DFT results

| Crystal | Theory | Remark | Smallest bond length between N of the adsorbate and Ti of the surface [Å] | N–H bond length in the adsorbate [Å] |
|---|---|---|---|---|
| NH2 adsorbed on Si/Ti-terminated Ti5Si3(0001) | rev-vdW-DF2 | the program warned about an electronic state | 2.12 | 1.04 |